First-principles data

1. amorphous SiO₂ with 4.1 OH per 100 Å² of surface, tricarbonyl(trimethylenemethane)ruthenium adsorbed on a full inhibitor layer of 2,2,6,6-tetramethyl-3,5-heptanedione (enol) (bound by Hthd + OH* → C11H19O2* + H2O; 1.4 per nm²), less one molecule per cell,, supercell area 1.45 nm², p_gas = 10 Pa: transition-state theory on optB88-vdW//r2SCAN+rVV10 (remark: not checked against measurements; one patch of a glass that a learned potential made; the slab has a lower form; with estimated vibrations) base-10 logarithm of the equilibrium fractional coverage of the intact adsorbate at 250 °C, without reactions -4.5
2. NH₂/NH-terminated amorphous Si₃N₄ (4.3 NH₂/nm², 4.3 NH/nm²), WCl5 adsorbed on a full inhibitor layer of acetylacetone (enol) (bound by Hacac + NH2* → C5H7O2* + NH3; 3.4 per nm²), less one molecule per cell,, supercell area 1.16 nm², p_gas = 10 Pa: transition-state theory on r2SCAN+rVV10 (remark: not checked against measurements; one patch of a glass that a learned potential made; the slab has a lower form; with estimated vibrations) base-10 logarithm of the equilibrium fractional coverage of the intact adsorbate at 400 °C, without reactions -2.1
3. clean W(110) surface, MoOF4 adsorbed on a full inhibitor layer of aniline (bound by aniline → C6H6N* + ½ H2; 2.0 per nm²), supercell area 1.48 nm², p_gas = 10 Pa: transition-state theory on r2SCAN+rVV10 (remark: not checked against measurements; with estimated vibrations) base-10 logarithm of the equilibrium fractional coverage of the intact adsorbate at 400 °C, without reactions 0.0
4. clean Ru(0001) surface, bis(ethylcyclopentadienyl)ruthenium adsorbed on a full inhibitor layer of butanethiol (bound by BuSH → C4H9S* + ½ H2; 5.7 per nm²), less one molecule per cell,, supercell area 1.57 nm², p_gas = 10 Pa: transition-state theory on optB88-vdW//r2SCAN+rVV10 (remark: not checked against measurements; with estimated vibrations) base-10 logarithm of the equilibrium fractional coverage of the intact adsorbate at 250 °C, without reactions -6.3
5. amorphous HfO₂ with 6.7 OH per 100 Å² of surface, trimethylaluminium adsorbed, supercell area 1.19 nm², p_gas = 10 Pa: transition-state theory on HSE06-D3(BJ)//r2SCAN+rVV10 (remark: not checked against measurements; one patch of a glass that a learned potential made) base-10 logarithm of the equilibrium fractional coverage of the intact adsorbate at 250 °C, without reactions 0.0